Simulation summary

Formula  Symmetry  Case  Theory  Result
trigonal Nb4VN6  P-31m  double counting: following, bands: r2scan, kelvin: 600  r2SCAN+DMFT at 600 K  magnetic ions' share of the states at the poorer edge of the gap by DMFT, taken as 0 if there is no gap or a wide band sets it 0.00 %
ScTi4Co3Pd12  R3m  double counting: fixed, bands: pbesol, kelvin: 600  PBEsol+DMFT at 600 K with a fixed double counting  magnetic ions' share of the states at the poorer edge of the gap by DMFT, taken as 0 if there is no gap or a wide band sets it 0.00 %
rhombohedral Fe6Cu2Al  R-3  double counting: fixed, bands: r2scan, kelvin: 600  r2SCAN+DMFT at 600 K with a fixed double counting  magnetic ions' share of the states at the poorer edge of the gap by DMFT, taken as 0 if there is no gap or a wide band sets it 0.00 %; mean lasting moment of the Fe atoms by DMFT 1.75 μB
TiCoGe  Pnma  double counting: fixed, bands: pbesol, kelvin: 600  PBEsol+DMFT at 600 K with a fixed double counting  magnetic ions' share of the states at the poorer edge of the gap by DMFT, taken as 0 if there is no gap or a wide band sets it 0.00 %